{"formula": "a free-standing (001) film of 6 cation layers cut from tetragonal (P42/nmc) ZrO2", "case": "indexed on a 3.6 × 3.6 × 5.2 Å cell, with 2 HF taken up on each face per 26 Å² cell", "xc": "r2SCAN+rVV10", "remark": "not checked against measurements; it may have no barrier to the lower form; sensitive to the arrangement of H; only metastable; the k-mesh can miss a band edge", "IP (average of both sides) [eV]": 7.67, "electron affinity averaged over both surfaces [eV]": 3.29, "computed energy gap (counting any surface states) [eV]": 4.39}
{"formula": "slab model of the monoclinic HfO2 (-101) surface (P21/c, free-standing, 8 cation layers)", "case": "pristine surfaces, ε_biaxial = +3%", "xc": "one-shot HSE06 on r2SCAN+rVV10 orbitals and geometries", "remark": "this method missed its lab check; the k-mesh can miss a band edge", "E_vac − E_VBM(bulk) averaged over both surfaces [eV]": 7.30}
{"formula": "a free-standing (001) film of 6 cation layers cut from antipolar orthorhombic (Pbca) Hf0.5Zr0.5O2", "case": "indexed on a 10.0 × 5.2 × 5.1 Å cell, Hf and Zr in alternate planes, at -1.5% biaxial strain, bare", "xc": "r2SCAN+rVV10", "remark": "not checked against measurements; the k-mesh can miss a band edge", "IP (average of both sides) [eV]": 7.04, "electron affinity averaged over both surfaces [eV]": 3.13, "computed energy gap (counting any surface states) [eV]": 3.92}